Calculated properties

According to DD-PBE0 on HSE06 geometries, a nickel-for-yttrium substitution in C-type yttria (charge state -2, total spin 1/2, Y site with CN = 6 (avg. Y–O 2.28 Å), point group ≈ C1) has a net unpaired spin on all nickel atoms combined of 1.02 electrons, a net unpaired spin on all oxygen atoms combined of 0.01 electrons and a net unpaired spin on all yttrium atoms combined of -0.03 electrons.
According to PBEsol on HSE06 geometries, a nickel-for-titanium substitution in tetragonal STO (charge state -1, total spin 1/2, approximate point group C1) (remark: some of the distortion may be the host's own) has a net unpaired spin on all nickel atoms combined of 0.75 electrons, a net unpaired spin on all oxygen atoms combined of 0.20 electrons, a net unpaired spin on all strontium atoms combined of 0.00 electrons and a net unpaired spin on all titanium atoms combined of 0.05 electrons.